Computed values

| Formula | Symmetry | Case | Functional | Remark | Result |
|---|---|---|---|---|---|
| Si | - | C-H pair (Cᵢ–Hᵢ), ground-state structure at each charge state q | DD-r2SCAN | - | V_rel (q = +1, EF = VBM) 11.1 Å^3; relaxation volume at charge +1, Fermi level at the bottom of the conduction band 8.4 Å^3; biaxial strain coefficient of the defect formation energy ((001) plane, tensile positive), lowest value over all orientations, charge state +1, Fermi energy at the valence-band edge -165 meV/%; upper bound over defect orientations of the formation energy change per unit tensile biaxial strain in the (001) plane, charge +1, Fermi level at VBM 69 meV/%; strain derivative of the defect formation energy for uniaxial stress along [110] (tensile strain positive), charge state +1, EF at the VBM, minimum over defect orientations -85 meV/%; maximum strain derivative of the defect formation energy over orientations, uniaxial tension along [110], charge state +1, Fermi level at the VBM 83 meV/% |
| wurtzite BeO | - | vacancy-H pair (V_O–Hᵢ), ground-state structure at each charge state q | hybrid DFT (HSE06) | not checked against measurements | V_rel (q = -3, EF = VBM) 15.8 Å^3; relaxation volume at charge -3, Fermi level at the bottom of the conduction band -8.2 Å^3; biaxial strain coefficient of the formation energy ((001) plane, tensile strain positive) in charge state -3, Fermi energy at the valence-band maximum -367 meV/%; strain derivative of the defect formation energy for uniaxial stress along [100] (tensile strain positive), charge state -3, EF at the VBM, minimum over defect orientations -187 meV/%; maximum strain derivative of the defect formation energy over orientations, uniaxial tension along [100], charge state -3, Fermi level at the VBM -71 meV/% |
| ZrSiO₄ | I4₁/amd, tetragonal | vacancy-H pair (V_Zr–Hᵢ), ground-state structure at each charge state q | DFT (r2SCAN) | not checked against measurements | V_rel (q = -3, EF = VBM) 8.8 Å^3; relaxation volume at charge -3, Fermi level at the bottom of the conduction band -4.4 Å^3; biaxial strain coefficient of the formation energy ((001) plane, tensile strain positive) in charge state -3, Fermi energy at the valence-band maximum -72 meV/%; strain derivative of the defect formation energy for uniaxial stress along [100] (tensile strain positive), charge state -3, EF at the VBM, minimum over defect orientations -41 meV/%; maximum strain derivative of the defect formation energy over orientations, uniaxial tension along [100], charge state -3, Fermi level at the VBM -27 meV/% |
| cubic Y₂O₃ | Ia3̄, cubic | substitutional F impurity at the O site, ground-state structure at each charge state q | hybrid DFT (HSE06) | not checked against measurements | V_rel (q = -1, EF = VBM) 6.2 Å^3; relaxation volume at charge -1, Fermi level at the bottom of the conduction band 1.6 Å^3; biaxial strain coefficient of the defect formation energy ((001) plane, tensile positive), lowest value over all orientations, charge state -1, Fermi energy at the valence-band edge -71 meV/%; upper bound over defect orientations of the formation energy change per unit tensile biaxial strain in the (001) plane, charge -1, Fermi level at VBM -49 meV/%; strain derivative of the defect formation energy for uniaxial stress along [110] (tensile strain positive), charge state -1, EF at the VBM, minimum over defect orientations -29 meV/%; maximum strain derivative of the defect formation energy over orientations, uniaxial tension along [110], charge state -1, Fermi level at the VBM -15 meV/% |
| Ru | - | substitutional Ge atom | DFT-PBEsol | this method missed its lab check | relaxation volume 0.9 Å^3; slope of the defect formation energy versus biaxial strain in the (001) plane (tensile positive) -1 meV/%; strain derivative of the defect formation energy under uniaxial tension along [100] 0 meV/% |
| ordered Hf₀.₅Zr₀.₅O₂ | Pc, monoclinic | F-W pair (F_O–W_Hf), atomically ordered alloy, global-minimum geometry for each charge state q | hybrid DFT (HSE06) | not checked against measurements | V_rel (q = -1, EF = VBM) 5.2 Å^3; relaxation volume at charge -1, Fermi level at the bottom of the conduction band 3.4 Å^3 |
| bixbyite In₂O₃ | - | O self-interstitial, ground-state structure at each charge state q | DD-r2SCAN | not checked against measurements | V_rel (q = +1, EF = VBM) 9.3 Å^3; relaxation volume at charge +1, Fermi level at the bottom of the conduction band 15.0 Å^3 |
| Nb | - | Cu-vacancy pair (Cu_Nb–V_Nb), lowest-energy state along the hop path | RPBE | the same calculation in PBEsol missed its lab check | relaxation volume -13.5 Å^3 |
| Al | Fm3̄m, cubic | substitutional Ar atom | DFT (r2SCAN) | - | relaxation volume in a 216-site supercell 20.2 Å^3; d_min(defect–Al) 2.96 Å |
| InGaZnO4 | P2/m | Tc on Ga's site, with its cations ordered, in its lowest form at each charge | DD-r2SCAN | not checked against measurements | V_rel (q = +2, EF = VBM) 9.6 Å^3; relaxation volume at charge +2, Fermi level at the bottom of the conduction band 17.0 Å^3 |
| α-quartz SiO₂ | P3₂21, trigonal | substitutional Zn impurity at the Si site, ground-state structure at each charge state q | HSEsol | not checked against measurements | V_rel (q = -2, EF = VBM) 10.9 Å^3; relaxation volume at charge -2, Fermi level at the bottom of the conduction band -22.4 Å^3; biaxial strain coefficient of the formation energy ((001) plane, tensile strain positive) in charge state -2, Fermi energy at the valence-band maximum -57 meV/%; strain derivative of the defect formation energy for uniaxial stress along [100] (tensile strain positive), charge state -2, EF at the VBM, minimum over defect orientations -37 meV/%; maximum strain derivative of the defect formation energy over orientations, uniaxial tension along [100], charge state -2, Fermi level at the VBM -3 meV/% |
| TiN | - | substitutional Pt impurity at the Ti site | DFT (r2SCAN) | not checked against measurements | relaxation volume 6.7 Å^3; biaxial strain coefficient of the defect formation energy ((001) plane, tensile positive), lowest value over all orientations -219 meV/%; upper bound over defect orientations of the formation energy change per unit tensile biaxial strain in the (001) plane -146 meV/%; minimum ∂E_form/∂ε over orientations, uniaxial tension along [100] with lateral relaxation -119 meV/%; dE_f/dε for uniaxial stress ∥ [100] (ε > 0 in tension, max. over orientations) -60 meV/% |
| alpha-Al₂O₃ | R3̄c, rhombohedral | substitutional Be impurity at the Al site, ground-state structure at each charge state q | hybrid DFT (HSE06) | not checked against measurements | relaxation volume of the defect with charge 0 0.4 Å^3 |
| Pt | - | vacancy | RPBE | the same calculation in PBEsol missed its lab check | relaxation volume -6.9 Å^3; slope of the defect formation energy versus biaxial strain in the (111) plane (tensile positive) 74 meV/%; strain derivative of the defect formation energy under uniaxial tension along [100] 17 meV/% |
| cubic BAs | - | As-on-B antisite, ground-state structure at each charge state q | hybrid DFT (HSE06) | not checked against measurements | V_rel (q = +2, EF = VBM) 17.1 Å^3; relaxation volume at charge +2, Fermi level at the bottom of the conduction band 15.0 Å^3; biaxial strain coefficient of the formation energy ((001) plane, tensile strain positive) in charge state +2, Fermi energy at the valence-band maximum -237 meV/%; strain coefficient of the formation energy for uniaxial stress along [110], tension positive, charge state q = +2, EF = VBM -116 meV/% |
| 3C-SiC | F4̄3m, cubic | C monovacancy, ground-state structure at each charge state q | DD-r2SCAN | not checked against measurements | V_rel (q = +2, EF = VBM) -0.4 Å^3; relaxation volume at charge +2, Fermi level at the bottom of the conduction band -1.0 Å^3; biaxial strain coefficient of the formation energy ((001) plane, tensile strain positive) in charge state +2, Fermi energy at the valence-band maximum 7 meV/%; strain coefficient of the formation energy for uniaxial stress along [110], tension positive, charge state q = +2, EF = VBM 4 meV/% |